First-principles data

PBEsol+DMFT run on FeCu2 [P21/m], +4.5% shear strain between [100] and [010] (remark: not the ground state) finished: largest long-lived d-shell local moment in the paramagnetic state = 2.219 μB, largest instantaneous d-shell magnetic moment = 2.537 μB
r2SCAN run on AlGaB4 [Immm] finished: volume per atom = 8.9 Å3/atom